Compound, Case, Functional, Remark, Quadrupole interaction constant C_Q of the ⁷¹Ga nucleus [MHz], Quadrupole asymmetry parameter η
am-InGaZnO₄, "Ga atom (neighbours O at 1.83, 1.83, 1.84 and 1.89 Å; nearest metal Zn at 2.94 Å; 2.18 Å from the defect) at an O vacancy (charge +2; the missing O was bonded to 3 In and 1 Ga; nearest metals Ga at 2.2 Å, In at 2.2 Å, In at 2.3 Å, In at 2.6 Å and Ga at 3.4 Å)", r²SCAN, "such values missed their lab check; a learned potential made the glass; the sign means little, as η is near 1", -20.3, 0.94